Simulation summary

Sr<sub>4</sub>Sn<sub>11</sub>MoO<sub>16</sub> (P1) by DFT-r2SCAN => V/N 18.2 Å³ per atom
TlNi<sub>2</sub>Se<sub>2</sub> (I4/mmm) by r²SCAN, with faces that a learned potential relaxed and DFT didn't => nanoparticle formation energy ΔE<sub>f</sub> at a size of 5 nm, using slab models relaxed only with a machine-learned interatomic potential -0.231 eV/atom
Mg2BiN (Cmcm), (010) surface by DFT-r2SCAN => electron work function 4.68 eV
CuHgGaTe<sub>3</sub> (Cm) by r²SCAN+rVV10 => V/N 29.4 Å³ per atom
perovskite SmMnO<sub>3</sub> by DFT-r2SCAN (remark: 4f moments left out) => net magnetic moment μ 0.00 μB per atom
La<sub>4</sub>PdO<sub>8</sub> (131) surface (Cmmm) by r²SCAN+U+rVV10 => specific surface energy 1.00 J/m^2
Pd15ReSe32 (#2) by DFT-r2SCAN => formation enthalpy -0.28 eV/atom
Ca<sub>2</sub>AgAu<sub>2</sub> (011) surface (Immm) by DFT-r2SCAN => non-dissociative H<sub>2</sub> adsorption energy with the r2SCAN functional -0.07 eV
ZrTi<sub>2</sub> (P6/mmm) by DFT-r2SCAN => V/N 19.6 Å³ per atom
MgPTe<sub>3</sub> (C2/m) by DFT-HSE06 => theoretical minimum direct band gap 1.56 eV
Ta<sub>4</sub>FeCu (100) surface (P4/mcc) by DFT-r2SCAN => specific surface energy 2.61 J/m^2
BiFe7(PO4)8 (P1) by r²SCAN+U => theoretical energy band gap 2.80 eV